At the PET-OMat-S (machine-learned potential) level, Pd2AgSn2 (P3m1) shows a cell volume per atom of 20.1 A^3/atom.